Computed values

## baddeleyite-type HfO2, yttrium-sulfur pair (Y_{Hf}–S_{O})
PBE0 results
remark: S_O–Y_Hf(+7) may not be converged; S_O(+8) may not be converged; a level of S_O–Y_Hf may be missing
E_b for S_{O}^8+ + Y_{Hf}^1- -> (S_{O}–Y_{Hf})^7+ (positive if bound): 1.77 eV

## YCuS2 (space group Pnma), native sulfur interstitial, in the growth regime where the defect forms most readily
r2SCAN with HSE06 band edges results
remark: further charges may be stable
defect formation energy ΔH_D,q (q = 0, E_F = E_V): 1.32 eV
defect formation energy ΔH_D,q (q = -2, E_F = E_V): 4.84 eV

## bixbyite Sc2O3, lithium hopping between interstitial positions, q=+1
r²SCAN results
E_mig for 3D diffusion: 0.52 eV

## CoRu3 (space group P-6m2), dilute Mn solute
r²SCAN results
remark: it replaces Co; with a chemical potential of 0.0 eV for the replaced atom
solution energy relative to the elemental solute: -0.46 eV

## ZnO, Si migration by the vacancy mechanism, wurtzite, on Zn's site, paired with a vacancy of Zn, charge 0
r²SCAN results
remark: this method missed its lab check
E_m in the (0 0 1) plane: 2.50 eV

## In7GaP8(110) surface (space group F-43m), top layer P, then In4P2 and, on the other side, top layer In3GaP4, then P
r2SCAN+rVV10 results
average surface energy: 0.85 J/m²
average tensile surface stress (τ_11 + τ_22)/2: 0.5 N/m

## corundum (Al2O3), calcium-carbon pair (Ca_{Al}–C_{Al})
PBE0 results
E_b for C_{Al}^2+ + Ca_{Al}^1+ -> (C_{Al}–Ca_{Al})^3+ (positive if bound): 0.71 eV
E_b for C_{Al}^1+ + Ca_{Al}^0 -> (C_{Al}–Ca_{Al})^1+ (positive if bound): 1.17 eV
E_b for C_{Al}^1+ + Ca_{Al}^1- -> (C_{Al}–Ca_{Al})^0 (positive if bound): 1.12 eV
E_b for C_{Al}^0 + Ca_{Al}^1- -> (C_{Al}–Ca_{Al})^1- (positive if bound): 0.61 eV
E_b for C_{Al}^1- + Ca_{Al}^1- -> (C_{Al}–Ca_{Al})^2- (positive if bound): 0.25 eV

## Sc5S6 (space group C2/m), Ga at infinite dilution
r²SCAN results
remark: it replaces S
heat of solution ΔH_sol at the solubility limit: 1.23 eV
volume change: 6.4 Å³ per solute atom

## AgAuP3(001) surface (space group C2/m), top layer a half layer of Ag, then P, from the bulk band edges
r²SCAN results
CBM depth below vacuum: 4.66 eV

## BaP2 (space group P21/c), (10-1) surface, ending in Ba over Ba and P, from the bulk band edges
r2SCAN+rVV10 results
CBM depth below vacuum: 2.40 eV

## Sc3P2 (space group Pnma), (001) surface, ending in Sc over Sc and P and, on the other side, ending in P over Sc
r²SCAN results
average surface energy: 1.16 J/m²
average tensile surface stress (τ_11 + τ_22)/2: 0.9 N/m

## bulk 2H-WSe2, gold hopping between interstitial positions, q=+1
HSE06 results
remark: r2SCAN's barrier changed by -0.12 eV from the smaller supercell to the larger, so it may not be converged in the cell's size
E_m in the (0 0 1) plane: 0.41 eV